Calculated properties

Ti_5 cluster on α-cristobalite SiO₂(101) with 4.9 single silanols per nm², lowest form found, unreacted with the surface by rev-vdW-DF2 (remark: the same calculation in r2SCAN+rVV10 missed its lab check; may include a change of the surface itself; rests on an intact structure that is metastable against reacting with the surface; the program warned about an electronic state; a cluster reacted with the surface in this method; the flat form isn't level) => energy released per atom when isolated adatoms aggregate into the cluster (positive if exothermic) 2.13 eV, dissociation energy for loss of one atom as an isolated adatom 3.02 eV, energy per atom relative to the bulk metal 2.03 eV, binding energy per atom relative to free atoms (positive = bound) 3.36 eV, reaction energy for dissociation into adsorbed fragments of 3 and 2 atoms 2.56 eV
ferroelectric orthorhombic hafnium dioxide, substitutional W impurity at the Hf site, in its lowest form at each charge by hybrid DFT (HSE06) (remark: the supercell may bias an open shell's anisotropy; it may have changed its form; not checked against measurements) => ε(+1/0) − E_VBM at +2% biaxial (001) strain 3.459 eV